Task: estimate the DFT-HSE06 result for Cd$_{4}$HgO$_{5}$ in I4/m.
Answer: computed band gap 0.00 eV

Task: estimate the DFT-HSE06 result for Cs$_{6}$TaNbSe$_{8}$ in P$\bar{4}$3m.
Answer: computed smallest direct gap 2.944 eV and median energy of the optical transitions 6.675 eV

Task: estimate the MACE-MPA-0 (machine-learned potential) result for monoclinic iron(III) niobate in P2/c ((001)-plane biaxial strain: +1%).
Answer: energy relative to the unstrained cell 1.953 meV/atom and mean in-plane stress, positive in tension 2.686 GPa

Task: estimate the DFT-PBEsol result for Mg$_{4}$Sn$_{2}$STe$_{5}$ in P3m1.
Answer: computed band gap 0.00 eV

Task: estimate the MS0 result for Al8SiCN4S2 in Amm2.
Answer: computed band gap 0.00 eV

Task: estimate the DFT-r2SCAN result for Fe2NiAlC in P4/mmm (remark: doubtful).
Answer: lowest optical phonon at the zone centre (negative if imaginary) 118.9 cm⁻¹

Task: estimate the TM result for Mg8Ag6AlGa in I4/mmm (remark: doubtful: it includes the strain energy of another functional's geometry).
Answer: energy of formation -0.13 eV/atom

Q: What does rVV10 give for C$_{6}$H$_{12}$N$_{2}$S$_{4}$ in P$\bar{1}$ (under 2 GPa pressure) (remark: doubtful: the gap is so narrow that the bands may be inverted)?
A: The hole mass (harmonic mean over directions) is 1.646 m_e.

Task: estimate the DFT-HSE06 result for HfTa$_{3}$C$_{3}$Si in R3m.
Answer: density of states within about 0.2 eV of the Fermi level 0.389 states/eV per atom

Task: estimate the rev-vdW-DF2 result for TlHCl$_{2}$ in P2$_{1}$/m.
Answer: lowest optical phonon at the zone centre (negative if imaginary) 20.79 cm⁻¹

Q: What does N12 give for SO3 in P-421c (at 3 GPa)?
A: The computed band gap is 5.82 eV.

Task: estimate the DFT (LDA) result for germanium in R$\bar{3}$m.
Answer: density of states within about 0.2 eV of the Fermi level 0.449 states/eV per atom and mean Fermi velocity 14.50 10⁵ m/s